Calculated properties

Mn3SiS2F6 (space group C2), at 300 K | r2SCAN+U | cubic anharmonic force as a percentage of the harmonic force at classical thermal displacements: 16 | % of heat-carrying phonon scattering from 4ph processes: 22 | percentage of κ_lat carried by phonon coherences: 21